Computed values

## interstitial hydrogen close to the interface between pseudomorphic Al0.5Ga0.5N and GaN(0001), 2.6 Å into the Al0.5Ga0.5N from interface 2, the N face, (000-1), of GaN against Al0.5Ga0.5N, bonded to 1 Ga + 1 N at charge +1, bonded to 1 Al + 2 Ga at charge -1
hybrid DFT (HSE06) results
remark: one site in one model; this method missed its lab check; includes rebonding
configuration-coordinate difference ΔQ between the +1 and -1 charge states: 7.5 amu^½ Å

## cubic diamond (C), magnesium substitutional, spin-polarized, total moment 1 μB at charge state -1 and 0 μB at charge state -2
HISS results
configuration-coordinate difference ΔQ between the q = -1 and q = -2 equilibrium geometries: 0.39 amu^½ Å
peak atomic displacement for the -1/-2 charge-state pair: 0.07 Å

## diamond-cubic Ge (space group Fd-3m), Pd on Ge's site, net spin 0 μB at charge 0 and 1 μB at charge -1
DFT (r2SCAN) results
remark: the spin is unsure
configuration-coordinate difference ΔQ between the q = 0 and q = -1 equilibrium geometries: 2.44 amu^½ Å
peak atomic displacement for the 0/-1 charge-state pair: 0.09 Å

## orthorhombic HfO2 (space group Pca2_1, No. 29), nitrogen on the oxygen site, 3-coordinate O site, mean O–Hf bond length 2.10 Å, spin-only moments 1 μB (charge +2) and 0 μB (charge +1), charge +2 in a higher-lying local minimum
HISS results
configuration-coordinate difference ΔQ between the q = +2 and q = +1 equilibrium geometries: 3.29 amu^½ Å
peak atomic displacement for the +2/+1 charge-state pair: 0.25 Å

## ZnO, arsenic on the oxygen site, spin-polarized, total moment 1 μB at charge state 0 and 0 μB at charge state -1
HISS results
configuration-coordinate difference ΔQ between the q = 0 and q = -1 equilibrium geometries: 2.21 amu^½ Å
peak atomic displacement for the 0/-1 charge-state pair: 0.12 Å

## rhombohedral LaAlO3 (space group R-3c), Bi on Al's site, net spin 1 μB at charge +1 and 0 μB at charge 0
hybrid DFT (HSE06) results
remark: one charge is never the lowest (negative U)
configuration-coordinate difference ΔQ between the q = +1 and q = 0 equilibrium geometries: 4.31 amu^½ Å
peak atomic displacement for the +1/0 charge-state pair: 0.35 Å

## GaAs, rhodium in an interstitial position, spin-polarized, total moment 1 μB at charge state 0 and 0 μB at charge state -1
HISS results
configuration-coordinate difference ΔQ between the q = 0 and q = -1 equilibrium geometries: 8.95 amu^½ Å
peak atomic displacement for the 0/-1 charge-state pair: 0.83 Å

## ordered Hf0.5Zr0.5O2 (space group Pc, No. 7), aluminum on the zirconium site, spin-polarized, total moment 1 μB at charge state 0 and 0 μB at charge state -1
HISS results
remark: the same atoms are lower as another defect
configuration-coordinate difference ΔQ between the q = 0 and q = -1 equilibrium geometries: 3.37 amu^½ Å
peak atomic displacement for the 0/-1 charge-state pair: 0.23 Å